First-principles data

At the rev-vdW-DF2 level, the reaction Ir(hfac)(CO)2(g) + 5/2 CH3OH(g) → Ir(s) + 5/2 CHCF(g) + 2 CO2(g) + 5/2 HCHO(g) + 7/2 HF(g) (hfac: hexafluoroacetylacetonate) (remark: this method missed its lab check, putting depositions too far uphill) shows a reaction energy (electronic) of 7.51 eV, a Gibbs reaction energy at 200 °C, all gases at 1 bar each of 1.78 eV, a Gibbs reaction energy at 300 °C, all gases at 1 bar each of 0.72 eV and a Gibbs reaction energy at 400 °C, all gases at 1 bar each of -0.35 eV. According to r2SCAN with HSE06 band edges, Re_Al in monoclinic ordered Ga0.125Al0.875N in No. 8 (ordered alloy, 4b site with 4 N nearest neighbors at an average distance of 1.89 Å, under the growth conditions most favorable for the defect, Δμ_Re = 0 eV and Δμ_Al = -2.23 eV relative to the elemental phases) (remark: an unsure finite-size correction; not checked against measurements) has a formation energy (charge +4, Fermi level at VBM) of -1.53 eV, a formation energy (charge +3, Fermi level at VBM) of -1.38 eV and a formation energy (charge -3, Fermi level at VBM) of 19.94 eV.